formula, space group, system, functional, result
Mo₃SSe₃Te₂, "Cm, No. 8", -, HSE06@PBE, theoretical band-gap energy 1.2 eV
CdI2-type HfSe₂, -, "free-standing 2D crystal, 2 layers", PBE+D3(BJ), IP 5.4 eV
SnGeSeTe, "Pmc2₁, No. 26", "free-standing 2D crystal, 4 layers", rev-vdW-DF2, cleaving energy 0.5 J/m^2
β-PtI₂(001) surface, -, 6.8 Å film, PBEsol, average nearest-neighbor distance 2.607 Å; geometric slab thickness excluding atomic radii 7.095 Å; shortest interatomic contact 2.579 Å